Simulation summary

According to HISS, orthorhombic Be$_4$MgSe$_4$Te (Imm2, no. 44) has a computed smallest valence-to-conduction band gap at the same k-point of 2.763 eV and a directionally averaged hole effective mass (harmonic mean) of 0.451 m0.